Crystal, Symmetry, System, Functional, Result, experiment
SnTaBa2O6, P4/mmm, "H atom occupying an O lattice site (next to 2 Ta), with 8.33% hydrogen", GGA-PBEsol, lattice constant a 4.186 Å; lattice constant c 8.396 Å; mean distance from the doped site to its 2 nearest neighbours 2.140 Å; change in volume per atom 1.870 %, -
TbLaCo4, F-43m, -, GGA-PBEsol, lattice constant a 7.048 Å, -
RuBr3, P63/mcm, "S substituting for Br, 1 in 18", PBE+D3(BJ), lattice constant a 6.381 Å; lattice constant c 5.832 Å; mean distance from the doped site to its 2 nearest neighbours 2.205 Å; change in volume per atom -0.928 %, -
CuAu-ordered Ga2AsSb, P-4m2, -, GGA-PBEsol, lattice constant a 4.178 Å; lattice constant c 5.902 Å, -
Sc2F3Br3, -, "Te atom occupying a Br lattice site in a sheet, 1 out of 12", GGA-PBE, lattice constant a 6.225 Å; height between the outermost atoms 3.042 Å; mean distance from the doped site to its 3 nearest neighbours 3.034 Å; change in area per atom 0.179 %, -
rock-salt calcium selenide, Fm-3m, "Cl atom occupying a Se lattice site, 1 out of 16", GGA-PBE, lattice constant a 5.949 Å; mean distance from the doped site to its 6 nearest neighbours 3.051 Å; change in volume per atom -0.782 %, -
Ni3Co3FeMn, P4mm, -, GGA-PBEsol, lattice constant a 3.483 Å; lattice constant c 6.959 Å, -
zinc-blende ZnO, -, -, GGA-PBEsol, lattice constant a 4.551 Å, a = 4.463 Å (zinc blende)